RbBrCl$_2$ (space group No. 166), neutral point defect Br$_\text{Cl}$, 48-atom cell, from the pure elements | PBEsol | ΔE$_f$: 0.19 eV
InGaSb$_2$ (space group No. 6), neutral point defect V$_\text{Sb}$ (site 1 of 6), 24-atom cell, from the pure elements | r2SCAN+SOC | ΔE$_f$: 2.57 eV
SrLaIr$_4$Ge$_4$ (space group No. 123), neutral point defect V$_\text{Ge}$ (site 1 of 2), 30-atom cell, from the pure elements | r²SCAN | ΔE$_f$: 2.60 eV
AgCuS (space group Cmcm), neutral Cu-on-Ag antisite, 24-atom cell, from the pure elements | PET-OMAD-S (machine-learned potential) | ΔE$_f$: 0.03 eV
Sb$_3$AsTe$_3$ (space group No. 12), neutral point defect V$_\text{Te}$ (site 2 of 3), 42-atom cell, from the pure elements | r2SCAN+D3(BJ) (remark: doubtful: it includes the strain energy of another functional's geometry) | ΔE$_f$: 1.78 eV
Fr$_2$Se$_3$ (space group No. 9), neutral point defect He$_\text{i}$, 30-atom cell, Se-rich | r²SCAN | ΔE$_f$: 0.25 eV
Nb$_8$As$_3$P$_5$ (space group No. 38), neutral point defect V$_\text{P}$ (site 1 of 4), 32-atom cell, from the pure elements | LAK (remark: doubtful: it includes the strain energy of another functional's geometry) | ΔE$_f$: 3.82 eV
Ru$_3$IrCu$_2$Al$_6$ (space group No. 99), neutral point defect V$_\text{Ru}$ (site 3 of 3), 48-atom cell, from the pure elements | r²SCAN | ΔE$_f$: 1.67 eV
HfMnO$_4$ (space group No. 13), neutral point defect V$_\text{O}$ (next to 1 Hf and 2 Mn), 24-atom cell, from the pure elements | SCAN+rVV10 (remark: not the ground state; doubtful: it includes the strain energy of another functional's geometry) | ΔE$_f$: 4.08 eV
TiCu$_3$S$_4$ (space group No. 121), neutral point defect S$_\text{Ti}$, 32-atom cell, from the pure elements | PET-MAD-S 1.6 (machine-learned potential) | ΔE$_f$: 5.33 eV
Ga$_5$AlP$_5$Sb (space group No. 25), neutral point defect V$_\text{P}$ (site 4 of 5), 24-atom cell, from the pure elements | OFR2 (remark: doubtful: it includes the strain energy of another functional's geometry) | ΔE$_f$: 2.89 eV
K$_2$Pb$_2$Ge$_2$O$_7$ (space group No. 147), neutral point defect V$_\text{O}$ (4-fold site), 26-atom cell, from the pure elements | r2SCAN+D3(BJ) (remark: doubtful: it includes the strain energy of another functional's geometry) | ΔE$_f$: 3.63 eV